Simulation summary

| crystal | space group | case | functional | remark | ionisation energy [eV] |
|---|---|---|---|---|---|
| Mo₄Se₇S | R3m, rhombohedral | nanosheet, 1 monolayer | DFT-LDA | doubtful | 5.8 |
| Sc₂GaAlN₄ | P3m1, trigonal | (112̄0) slab, 8.3 Å slab | DFT (PBE) | - | 4.2 |
| cubic diamond (carbon) | - | (111) slab, slab thickness 16.4 Å, H-passivated | HSE06 hybrid DFT | - | 4.1 |
| In3GaTeSe3 | Cm | sheet, 1 layer | HSE06@PBE | doubtful | 6.2 |